Simulation summary

Ga-Zn-O in the amorphous phase (Ga:Zn at. ratio 5:1), Ga atom (bonded to 5 O; 2.90 Å from the defect) at interstitial H (charge -1; as a hydroxyl; nearest metals Ga at 2.4 Å, Ga at 2.5 Å, Zn at 2.8 Å, Ga at 2.9 Å and Ga at 3.0 Å)
functional: DFT-r2SCAN
remark: not checked against measurements; a learned potential made the glass; metals trap two of the electrons; includes a lasting rearrangement of the glass; without the cell's charged background, about 0.2 eV higher per unit of positive charge; with the core hole its sign may differ
ΔEB(Ga 1s, initial state) with respect to the pristine-film Ga average: 0.09 eV
ΔEB(Ga 1s, initial state) with respect to the same site in the defect-free cell: -0.26 eV

amorphous In-Ga oxide (In:Ga = 1:5), Ga atom (bonded to 5 O; 3.28 Å from the defect) at an O vacancy (charge +2; the missing O was bonded to 1 In and 2 Ga; nearest metals Ga at 1.7 Å, Ga at 2.3 Å, In at 2.5 Å, Ga at 3.0 Å and Ga at 3.2 Å)
functional: DFT-r2SCAN
remark: not checked against measurements; a learned potential made the glass; without the cell's charged background, about 0.2 eV higher per unit of positive charge; with the core hole its sign may differ
ΔEB(Ga 1s, initial state) with respect to the pristine-film Ga average: 0.11 eV
ΔEB(Ga 1s, initial state) with respect to the same site in the defect-free cell: -0.05 eV